Al3Ga2InTe6, 2D sheet; PET-OMat-S+D3(BJ) (machine-learned potential) (remark: doubtful: the cell and its end members may not have kept one structure); enthalpy of mixing from the two-dimensional end members GaAlTe2 and InAlTe2 of the same structure type -0.680 meV per atom
In2GaAl3Te6, sheet; revPBE (remark: doubtful: it includes the strain energy of another functional's geometry); enthalpy of mixing from the two-dimensional end members GaAlTe2 and InAlTe2 of the same structure type -0.728 meV per atom